First-principles data

| Compound | Space group | Functional | E_form [eV/atom] |
|---|---|---|---|
| trigonal Al₂HfSc₃C₂ | P3m1 | LDA | -0.55 |
| tetragonal Ga₂NiCuCa | I-4m2 | SevenNet-l3i5 (machine-learned potential) | -0.37 |